Computed values

DFT-r2SCAN run on H-terminated Si(100)-(2×1) (one H per dimer atom), recoil ejection of H from the surface, kick 25° from the outward normal at a random open azimuth to the H atom, which has 1 H-Si bond to the surface and is outermost, 1.18 nm² cell at 0 K (remark: Bader's method divides the host's own bonds unreliably) finished: average QTAIM charge of the Si atoms directly bonded to it before the impulse = 0.60 e